Simulation summary

formula; symmetry; system; method; remark; result
orthorhombic PbClBr(110); Pnma, No. 62; 7.8 Å thick film; LDA; doubtful: it includes the strain energy of another functional's geometry; surface energy γ 0.3 J/m2
tetragonal W4Rh5Zn(101); P4/mmm, No. 123; 5.4 Å thick film; PBEsol; -; electron work function 4.4 eV
Pd2AgCu9Sn4; Pm; -; r2SCAN; -; density of states N(E) averaged over approximately EF ± 0.4 eV 0.284 states/eV per atom
rhombohedral Hf3Zr3TiN8; R-3m, No. 166; point defect Zr(Hf)^{×}, calculated in a cell of 30 atoms; r2SCAN; -; density of states N(E) averaged over approximately EF ± 0.4 eV 0.234 states/eV per atom
trigonal InCdGaF6; P312, No. 149; point defect O(F), on 1 of 18 sublattice sites; HSE06; doubtful; computed widest band gap in the vicinity of the Fermi level 1.587 eV
monoclinic Ti2NiP; P2_1/m, No. 11; -; MACE-MPA-0 (machine-learned potential); -; mean atomic volume 14 A^3/atom
monoclinic Nb2TaMo3W3; Cm, No. 8; -; r2SCAN; -; "crystallographic density Dx 13.57 g/cm³; mean nearest-neighbor separation 2.753 Å; unit-cell edge length a 13.18 Å; cell length b 4.523 Å; c-axis length 5.311 Å; β (conventional cell) 111.2 °"
tetragonal ordered CdSn0.5Si0.5As2(100); I-4, No. 82; 14.9 Å thick film; PBEsol; -; EA 4.0 eV
rhombohedral Zr2GaN(11-20); R3m, No. 160; 6.4 Å thick film; r2SCAN; -; electron work function 3.1 eV
tetragonal ordered Hf0.2Zr0.2Ti0.6N; I4mm, No. 107; point defect C(N) (next to 1 Hf, 4 Ti and 1 Zr), 10% C doping; r2SCAN; -; density of states N(E) averaged over approximately EF ± 0.4 eV 0.386 states/eV per atom
CoPt4; I4/m; -; MEAM (force field); -; mean atomic volume 14 A^3/atom
rhombohedral AgTlO2(11-20); R-3m, No. 166; 12.0 Å thick film; PBEsol; doubtful; electron work function 5.3 eV
tetragonal HfNi6Sn; P4/mmm, No. 123; point defect Sn(Hf)^{×}, 32-atom simulation cell, with respect to the elemental phases; HSE06; doubtful: it includes the strain energy of another functional's geometry; E_f 1.4 eV
monoclinic LaScNiS3; P2_1/m, No. 11; -; PBE0; -; "computed widest band gap in the vicinity of the Fermi level 0.474 eV; computed electronic gap between occupied and empty levels 0.474 eV"
rhombohedral AgAl7(11-20); R-3m, No. 166; 7.2 Å thick film; PBEsol; -; computed band gap 0.0 eV
trigonal HfPd2P2(11-20); P-3m1, No. 164; 7.8 Å thick film; HSE06; doubtful: it includes the strain energy of another functional's geometry; surface energy γ 1.1 J/m2
cubic TiCo7; Fm-3m, No. 225; -; LDA; -; "density of states N(E) averaged over approximately EF ± 0.4 eV 1.401 states/eV per atom; spin polarisation in the vicinity of the Fermi level -32.40 %; maximum local spin moment 1.364 μB"
tetragonal MgHfPt2Bi2; I-42d, No. 122; -; r2SCAN; doubtful: it includes the strain energy of another functional's geometry; E_f -0.7 eV per atom
hexagonal Ni2AsSe2; P6_3/mmc, No. 194; sheet, 2 monolayers; r2SCAN; -; density of states N(E) averaged over approximately EF ± 0.2 eV 0.470 states/eV per atom
Hf2AlN MAX phase(10-10); P6_3/mmc, No. 194; 13.7 Å thick film; HSE06; -; electron work function 3.9 eV
monoclinic TaSi7C8; Cm, No. 8; point defect Si(C)^{×} (site 2 of 8), calculated in a cell of 32 atoms; vdW-DF-cx; -; density of states N(E) averaged over approximately EF ± 0.4 eV 0.118 states/eV per atom
hexagonal Y3Au5; P-62m, No. 189; -; PBEsol; -; "density of states N(E) averaged over approximately EF ± 0.4 eV 0.607 states/eV per atom; VRH shear modulus G 36.27 GPa; VRH Young's modulus 97.59 GPa; c11 163.5 GPa; c12 91.04 GPa; c13 78.78 GPa"
InSbSe3; -; point defect V(Se)^{×} (next to 1 In and 2 Sb) in a sheet, 20-atom simulation cell, with respect to the elemental phases; PET-OMat-S (machine-learned potential); -; E_f 1.4 eV
rhombohedral Sc2SbSe(11-20); R-3m, No. 166; 9.9 Å thick film; LDA; doubtful: it includes the strain energy of another functional's geometry; surface energy γ 1.1 J/m2
Ti2CGe; R-3m; -; LDA; -; density of states N(E) averaged over approximately EF ± 0.4 eV 0.548 states/eV per atom
YTe2; -; (100) film, approximately 11 Å thick, with Se on the outermost Te sites; HSEsol; -; electron work function 6.0 eV
tetragonal HfCu4Zn4; I4/mmm, No. 139; point defect In(Zn), on 1 of 12 sublattice sites; PBEsol; -; density of states N(E) averaged over approximately EF ± 0.4 eV 0.333 states/eV per atom
monoclinic PdAuAg4; C2/m, No. 12; -; EAM (force field); without LO-TO splitting; highest phonon wavenumber at q = 0 (without LO–TO splitting) 182 cm^-1
beta1-Cu3Al; -; point defect Li(Cu) (next to 4 Al and 4 Cu), 8.33% Li doping; r2SCAN; -; "unit-cell edge length a 5.792 Å; mean dopant-site bond length (CN = 8) 2.518 Å; relative change in volume per atom 0.538 %"
MgI2; R-3m; sheet, 2 layers; optB86b-vdW; -; computed min. direct gap 3.926 eV
TiTe; I41md; neutral C interstitial, 36-atom cell; HSE06; -; computed electronic gap between occupied and empty levels 0.000 eV
hexagonal Ni5Cu(11-20); P-6m2, No. 187; 7.4 Å thick film; PBEsol; -; net spin moment 0.5 μB per atom